Calculated properties

cubic Y2O3 [Ia-3], Ge on Y's site next to interstitial H, charge +2, C1 symmetry, local vibrational mode: the 2nd highest of 3 found about its light atoms, a bend or wag of H across its bond to O / RPBE at r2SCAN's lattice / ν_harm 959 cm⁻¹
amorphous InGaZnO4 with 6.9 OH per nm², band of the O-H stretch of weakly hydrogen-bonded OH bonded to two Zn (one mode per cell) at the reacting site before the step O-HfCl3* + H2O → O-HfCl2(OH)* + HCl (earlier: HfCl4 binds at O-H and loses Cl as HCl), 1.2 nm² cell / DFT (PBEsol) (remark: one small patch, and a learned potential made the glass; other bonds also changed, which the equation doesn't show) / average length of the bonds undergoing the stretching vibration 0.978 Å
SiMe3(NMe2) adsorbed on α-quartz SiO2(10-10) with 7.6 vicinal silanols per nm², coverage 0.76 per nm², reacted: SiC5H16N (with H from the surface, unbound) / r2SCAN+rVV10 (remark: this method missed its lab check; other products may be lower) / reactive adsorption energy from the gas (negative if exothermic) -1.04 eV
Ir substituting for one Mo atom at a depth of 1.2 Å in Si-terminated hexagonal MoSi2(10-11) / r2SCAN+rVV10 on rescaled rev-vdW-DF2 geometries (remark: the same calculation in rev-vdW-DF2 missed its lab check on pure metals) / E_sub (Ir replacing Mo, solid Ir and Mo as references) -0.38 eV / E_segr from a like site at 4.6 Å depth to this site (negative if exothermic) -0.98 eV
free-standing (101) slab of tetragonal (P42/nmc) Hf0.5Zr0.5O2 with 6 cation layers, indexed on a 3.6 × 3.6 × 5.2 Å cell, Hf and Zr in alternate planes, with 2 H2O taken up on each face, doped with 1 La for Hf and 1 interstitial H per 45 Å² cell, dopants in the middle layers / LDA on r2SCAN+rVV10 geometries (remark: not checked against measurements; sensitive to the arrangement of H; its sign can depend on which middle layer the dopants took) / Δ(ΔE_vac) on doping (higher minus lower vacuum-level face of the undoped film) 0.64 eV
SiH2Cl2 adsorbed on hydroxylated tetragonal SrTiO3(001), SrO-ended, with 3.3 OH that bridge two Sr and 3.3 lattice OH per nm², coverage 0.83 per nm², intact / r2SCAN+rVV10 (remark: partly dissociated, with a bond stretched by over 18%; the real surface's reconstruction is left out; the surface is metastable, as it has a lower form; at best metastable, as a reacted form is lower in r2SCAN+rVV10; a bond of the surface opens) / energy cost of deforming the surface to its adsorbed geometry 1.56 eV / energy cost of distorting the adsorbate from its free geometry to its adsorbed geometry 3.67 eV / interaction energy between the distorted adsorbate and distorted surface -7.85 eV / non-local dispersion part of the adsorption energy -0.38 eV / adsorption-induced change in zero-point energy 0.07 eV / highest adsorbate harmonic frequency 1964 cm⁻¹
clean Si(001)-(2×1) surface, εxx = εyy = −1.5%, neutral N atom on Si's site, 2.29 nm² surface cell / RPBE//r2SCAN+rVV10 (remark: r2SCAN+rVV10 missed its lab check; includes a rearrangement of the surface; the dopant has lost some of that site's bonds) / E_seg, 9th → 2nd layer (negative if favorable) -0.93 eV
reaction of SiHCl(NH2)2 with NH3 to form SiH(NH2)3 and HCl in the gas phase / PBE0-D3(BJ)//ωB97X-D3(BJ) (remark: the same calculation in ωB97M-V missed its lab check on activation energies) / singlet TS enthalpy at 298 K with respect to the isolated reactants (step 1 of 2) 14.3 kJ mol⁻¹
gaseous FeCl2(CO)3, name: tricarbonyldichloroiron / binary-encounter-Bethe (BEB) theory on G0W0 levels//ωB97X-D3(BJ) (remark: not checked against measurements; a ground state's spin is unsure) / electron-impact total ionization cross section (TICS) at 10 eV 0.0215 Å² / electron-impact total ionization cross section (TICS) at 12 eV 0.673 Å² / electron-impact total ionization cross section (TICS) at 15 eV 2.59 Å² / electron-impact total ionization cross section (TICS) at 20 eV 5.99 Å² / electron-impact total ionization cross section (TICS) at 30 eV 11.8 Å² / electron-impact total ionization cross section (TICS) at 50 eV 17.1 Å²
α-quartz GeO2, F_{O}–V_{O} center, in the q = +1 charge state / r2SCAN meta-GGA (remark: such values missed their lab check) / defect-induced change in the 2p binding energy of one germanium atom 3.3 Å from the center of the defect (initial-state model, relative to the perfect crystal) 0.67 eV / defect-induced change in the 1s binding energy of one oxygen atom 3.4 Å from the center of the defect (initial-state model, relative to the perfect crystal) 0.56 eV / defect-induced change in the 1s binding energy of one oxygen atom 3.5 Å from the center of the defect (initial-state model, relative to the perfect crystal) 0.49 eV / defect-induced change in the 1s binding energy of one oxygen atom 3.7 Å from the center of the defect (initial-state model, relative to the perfect crystal) 0.81 eV / defect-induced change in the 1s binding energy of one oxygen atom 4.0 Å from the center of the defect (initial-state model, relative to the perfect crystal) 0.89 eV / defect-induced change in the 1s binding energy of one oxygen atom 4.1 Å from the center of the defect (initial-state model, relative to the perfect crystal) 0.69 eV
a 2-atom Re cluster on monolayer 1T-PtSe2, lowest form found, unreacted with the surface / HSE06+D3(BJ)//r2SCAN+rVV10 (remark: the same calculation in r2SCAN+rVV10 missed its lab check; rests on an intact structure that is metastable against reacting with the surface) / energy gain per atom on clustering of isolated adatoms (positive if clustering is favourable) 1.09 eV / adatom detachment energy (one atom, final state an isolated adatom) 2.19 eV / binding energy per atom relative to free atoms (positive = bound) 2.89 eV
monoclinic HfO2 [P21/c], Ti on Hf's site next to interstitial Li, charge -1, spin 1, about C1 symmetry, nucleus: Ti with 7 O at 2.09 to 2.38 Å and 1 Li at 2.31 Å, part of the defect and with the most spin / HSE06 hybrid DFT (remark: transition-metal guests' couplings missed their lab check; much of the isotropic part may be the PAW potential's error; the orbital term is left out, and may be large) / isotropic part of the ⁴⁷Ti hyperfine tensor 39.2 MHz
N-substituted o-Hf0.5Zr0.5O2 (Pca2₁, polar) with N on 3.12% of anion sites and compensating vacancies on 1.56% of O sites, (111) thin film, in-plane biaxial strain -2%, one Hf16Zr16O61N2 quasirandom supercell, homogeneous ferroelectric switching along the polar/spacer layer-exchange path / r2SCAN+rVV10 / volume per cation site (TS) 33.19 Å^3 / theoretical electronic band gap (at the transition state) 3.39 eV
rhombohedral Bi2Se3 [R-3m, No. 166], Nb_{Bi} center / G₀W₀@r2SCAN + r2SCAN+rVV10 relaxation energies (remark: spin-orbit coupling matters here, and is left out; less sure for a partly filled d or f shell; not converged with the cell's size; not checked against measurements) / trap level Et − Ev (2+/+) 0.73 eV
amorphous In-Ga-Zn oxide (In:Ga:Zn = 4:2:3), Zn atom (bonded to 4 O; to 5 O without the defect; 2.50 Å from the defect) at an O vacancy holding one H (charge -1; as H on metal; the missing O was bonded to 1 In, 1 Ga and 1 Zn; nearest metals Ga at 1.8 Å, Zn at 2.5 Å, In at 2.6 Å, Zn at 3.0 Å and In at 3.5 Å) / LAK on r2SCAN geometries (remark: such values missed their lab check; a learned potential made the glass; it may ionize in a larger cell; metals trap two of the electrons, and in HSE06 such forms are almost never as stable as charge +1) / C_Q(⁶⁷Zn) 48.9 MHz
amorphous In-Ga-Zn oxide (In:Ga:Zn = 1:1:4), Zn atom (bonded to 4 O; 2.48 Å from the defect) (the lower in coupling of 2 such) at interstitial H (charge -1; as a hydroxyl; nearest metals Zn at 2.5 Å, Zn at 2.5 Å, Zn at 2.5 Å, Zn at 2.8 Å and Ga at 3.2 Å) / r2SCAN meta-GGA (remark: such values missed their lab check; a learned potential made the glass; it may ionize in a larger cell; metals trap two of the electrons, and in HSE06 such forms are almost never as stable as charge +1) / C_Q(⁶⁷Zn) -16.0 MHz / quadrupolar asymmetry parameter ηQ 0.65
(110)-oriented InP with a clean surface, etch step XeF2(g) → 2 F (each on 1 In) + Xe (near the surface, with no covalent bond to it) (XeF2 breaking its Xe-F bond), 1.47 nm² surface cell / transition-state theory on HSE06-D3(BJ)//r2SCAN+rVV10 (remark: not checked against measurements) / log10 of the rate constant (s⁻¹) from the adsorbed state at 25 °C 8.1 / log10 of the rate constant (s⁻¹) from the adsorbed state at 250 °C 10.3 / log10 of the rate constant (s⁻¹) from the adsorbed state at 600 °C 11.5
layered hexagonal (held flat) ZnO with Na on 4.17% of the cation sites and In on 4.17% of the cation sites, stress-free, one quasi-random Zn44Na2In2O48 cell / DFT (PBEsol) (remark: not checked against measurements) / energy above the wurtzite phase 100.4 meV per formula unit
GaN, Ge_{Ga}–F_{i} center, charge +1, spin 1/2, about C1 symmetry, nucleus: N with 4 Ga at 1.94 to 1.97 Å, 2.74 Å from the atom with the most spin / DD-PBE0 on HSE06 geometries (remark: this charge is never the stable one) / ¹⁴N isotropic hyperfine coupling constant 13.7 MHz / axial part b of the ¹⁴N hyperfine interaction (A∥ = a_iso + 2b) 4.38 MHz / e²Qq/h (¹⁴N) 0.22 MHz / local spin population from Voronoi analysis 0.080 electrons
gas-phase abstraction Ir(Me-amd)(CO)2 + H → Ir(CH3NC(CH3)NCH2)(CO)2 + H2, Me-amd: N,N'-dimethylacetamidinate / PW6B95-D3(BJ)//ωB97X-D3(BJ) (remark: the same calculation in ωB97M-V missed its lab check on transition metals' reaction enthalpies) / enthalpy of reaction at 298 K -71.0 kJ mol⁻¹
AlN, Re_{Al} center, charge +3, spin 1/2, about Cs symmetry, nucleus: Al with 4 N at 1.85 to 1.99 Å, 3.13 Å from the atom with the most spin / r2SCAN on HSE06 geometries / ²⁷Al CQ 12.4 MHz / local spin population from Voronoi analysis 0.013 electrons
gaseous WCl4(OiPr)2, name: tetrachlorodiisopropoxotungsten / binary-encounter-Bethe (BEB) theory on G0W0 levels//ωB97X-D3(BJ) (remark: not checked against measurements) / electron-impact total ionization cross section (TICS) at 100 eV 38.5 Å² / electron-impact total ionization cross section (TICS) at 200 eV 30.4 Å² / electron-impact total ionization cross section (TICS) at 500 eV 17.8 Å² / electron-impact total ionization cross section (TICS) at 1000 eV 10.7 Å²
amorphous Ga-Zn-O with Ga:Zn = 1:5, O atom (bonded to 1 Ga and 3 Zn; 2.89 Å from the defect) at an O vacancy with one H 2.3 Å away (charge -1; as H on metal; the missing O was bonded to 1 Ga and 3 Zn; the metals nearest to the vacant site are Zn at 1.3 Å, Ga at 1.5 Å, Zn at 2.0 Å, Zn at 2.4 Å and Zn at 3.5 Å) / HSE06 on r2SCAN geometries (remark: such values missed their lab check; a learned potential made the glass; metals trap two of the electrons, and in HSE06 such forms are almost never as stable as charge +1) / ¹⁷O quadrupolar coupling constant C_Q -2.00 MHz
polar Pca2_1 Hf0.5Zr0.5O2(001) slab between the (110) faces of two tungsten electrodes shorted together, 8 cation planes thick, ordered alloy, bcc W strained to fit the film, abrupt single-domain model, polarization counted from cubic fluorite, with Mo in place of the metal of the electrode's first plane at its top interface, polarized toward the top interface, at the interface that the polarization points away from / r2SCAN+rVV10 (remark: not checked against measurements) / number of contacts from film O to electrode W, normalized by interface area 18.9 per nm² / shortest O(film)–W(electrode) distance 2.06 Å / avg. contact length, film O to electrode W 2.18 Å / number of contacts from film Zr to electrode W, normalized by interface area 13.9 per nm² / shortest Zr(film)–W(electrode) distance 2.94 Å / avg. contact length, film Zr to electrode W 3.41 Å